B3LYP-D4/C-PCM with 12 explicit outer waters predicts that [Mn(CH2N5)(OH)(H2O)4] (solvent: water) (octahedral, sextet, ligand bound by 1 ring N; ligand, in any protonation state: 5-aminotetrazolate) has a mean bond length from Mn to the ligand's ring N of 2.245 Å, a mean bond length from Mn to hydroxide of 2.099 Å, a mean bond length from Mn to water of 2.281 Å, a number of hydrogen bonds donated to the outer waters of 7 and a number of hydrogen bonds accepted from the outer waters of 8.